Computed values

We ran r²SCAN+rVV10 on HfGeTe₄ (space group Cmc2₁) and found that its theoretical layer band gap is 1.01 eV and its theoretical layer band gap with spin-orbit coupling is 0.84 eV.